DFT results

## interstitial H near the Si2N2O/Si(001) interface, 1.3 Å on the Si side of interface 2, coordinated by 2 Si at charge +1 and by 1 Si at charge -1
r²SCAN results
remark: one site in one model; the same calculation in HSE06 missed its lab check
spacing of the (q/q−1) and (q+1/q) charge transition levels, U_eff = ε(q/q−1) − ε(q+1/q), at q = 0: -0.30 eV